When ScNi (No. 221) (wavelength: 555, thickness: 10) is calculated with PBEsol, the smallest principal plasma frequency ħω_p is 6.46 eV, the second-highest principal plasma energy divided by the highest is 1, the reflectivity at 555 nm is 38 %, the −Re(ε)/Im(ε) at a wavelength of 555 nm is 0.00, the lightness L* is 68 and the red–green coordinate a* is -1.